Computed values

Q: What does HSE06 give for Sn-site Pb (Pb_Sn) (site 6 of 8) in trigonal Au₅Cu₃Sn₈ [P3m1, no. 156] (substituted fraction x = 1/24)?
A: The electronic DOS in a window of about ±0.4 eV centered on the Fermi energy is 0.296 states/eV per atom.

Q: What does r2SCAN+SOC give for B-site Ga (Ga_B) (next to 1 C) in rhombohedral B₆C [R-3m, no. 166] (substituted fraction x = 1/48)?
A: The electronic DOS in a window of about ±0.4 eV centered on the Fermi energy is 0.127 states/eV per atom.

Q: What does PBEsol give for a neutral missing Mg atom (v_Mg) (next to 4 Ga and 8 Mg) in monoclinic Mg₅In₂Ga [C2/m, no. 12] (cell size N_atoms = 32)?
A: The electronic DOS in a window of about ±0.4 eV centered on the Fermi energy is 0.384 states/eV per atom.

Q: What does PBEsol give for a neutral missing Ta atom (v_Ta) (site 3 of 7) in monoclinic Ta₇WC₄ [Pm, no. 6] (cell size N_atoms = 24)?
A: The electronic DOS in a window of about ±0.4 eV centered on the Fermi energy is 0.418 states/eV per atom.